Simulation summary

[r²SCAN+U] FO15V8 (Pmm2, no. 25): net magnetic moment μ = 0.4 Bohr magnetons per atom
[DFT-r2SCAN] Heusler Ag2LiSn (Fm-3m, no. 225): net magnetic moment μ = 0.0 Bohr magnetons per atom
[DFT-r2SCAN] Al5Mn7Ni4 (P4mm, no. 99): net magnetic moment μ = 0.1 Bohr magnetons per atom
[r²SCAN+rVV10] OsTe4W2 (P1, no. 1): net magnetic moment μ = 0.0 Bohr magnetons per atom
[DFT-r2SCAN] InPtRb3 (P-6m2, no. 187): net magnetic moment μ = 0.1 Bohr magnetons per atom
[DFT-r2SCAN] Cl2O3Si2 (I213, no. 199): net magnetic moment μ = 0.0 Bohr magnetons per atom
[DFT-HSE06] Ba6Cu3Sn3SbSe16 (R3c): net magnetic moment μ = 0.0 Bohr magnetons per atom
[DFT-r2SCAN] GaRb2Te4Tl (I-42m, no. 121): net magnetic moment μ = 0.0 Bohr magnetons per atom